At the anisotropic Eliashberg theory in r2SCAN level, Sc5Ge2Bi2 (space group Cmce) shows a superconducting temperature by anisotropic Eliashberg theory in r2SCAN of 0.0 K. At the anisotropic Eliashberg theory in r2SCAN level, Zr2AlSi (space group Amm2) shows a superconducting temperature by anisotropic Eliashberg theory in r2SCAN of 0.0 K. According to anisotropic Eliashberg theory in r2SCAN, TbNi2Ir3 (space group P6/mmm) has a superconducting temperature by anisotropic Eliashberg theory in r2SCAN of 2.0 K. At the anisotropic Eliashberg theory in r2SCAN level, Pd3B (space group Pnma) shows a superconducting temperature by anisotropic Eliashberg theory in r2SCAN of 0.0 K. According to anisotropic Eliashberg theory in r2SCAN, Ti4WC5 (space group C2/m) has a superconducting temperature by anisotropic Eliashberg theory in r2SCAN of 2.2 K.